{"formula": "an O vacancy near the interface of orthorhombic HfO2(100) on amorphous SiO2", "case": "5.0 Å into the amorphous SiO2 from interface 1, total charge 0, reaction: Si-Si + H2O → Si-OH + H-Si", "xc": "DFT-HSE06", "remark": "one path at one site in one model; may include a change elsewhere in the stack; the products have a lower arrangement; not checked against measurements", "ΔEFS vs. neutral site + H2O(g) [eV]": -1.21}